## Ir4NiSi2 (R-3m)
rev-vdW-DF2 results
density of states N(E) averaged over approximately EF ± 0.2 eV: 0.590 states/eV per atom

## Hf3Mg3NiPd5 (Cmm2, orthorhombic), pressure: 16 GPa
r2SCAN meta-GGA results
lowest q = 0 optical phonon frequency ν_opt (minus sign if imaginary): 82.34 cm^-1

## Co2P2Y (I4/mmm, tetragonal)
HSE06 hybrid DFT results
lowest q = 0 optical phonon frequency ν_opt (minus sign if imaginary): 172.3 cm^-1

## Cd2S2Se2Ti (Fmm2, orthorhombic)
r2SCAN meta-GGA results
electron effective mass m*: 0.67 m_e

## GePb2Si5 (P3m1, trigonal), in the Sn2GeSi5 lattice
DFT-LDA results
density of states N(E) averaged over approximately EF ± 0.2 eV: 0.160 states/eV per atom

## AlSiSr (I41md, tetragonal)
rSCAN results
remark: doubtful: it includes the strain energy of another functional's geometry
E_form: -0.4 eV atom⁻¹

## InGa2Sb3 (C222)
DFT (PBEsol) results
volume per atom: 30 Å³/atom

## GaTaTiW (F-43m, cubic)
PET-MAD-S 1.6 (machine-learned potential) results
E_form: -0.1 eV atom⁻¹